| formula | space group | system | method | workfunction [eV] |
|---|---|---|---|---|
| Zr2Ti3Si4(010) | P21/c | 13.5 Å thick film | r2SCAN+SOC | 3.23 |
| Mo4Rh5Zn | P4/mmm | (101) surface, 8.1 Å film | DFT-r2SCAN | 4.24 |
| YbAu3(100) | Pmmn | 9.9 Å thick film | DFT-r2SCAN | 3.98 |
| K2AlF6 | - | (10-10) slab, ca. 10 Å thick, in the ordered crystal's own setting, outermost K sites occupied by Na | DFT-HSE06 | 9.61 |
| Sn3Si6C | Imm2 | (010) surface, 5.9 Å film | optB86b-vdW | 4.71 |
| AlB2-type BaGa2(11-20) | P6/mmm | 4.4 Å thick film | vdW-DF-cx | 2.27 |
| NbFeIrAl(110) | F-43m | 4.3 Å thick film | DFT-HSE06 | 4.49 |
| Sc4Ag2ZnGa(11-20) | R-3m | 7.1 Å thick film | r2SCAN+SOC | 3.90 |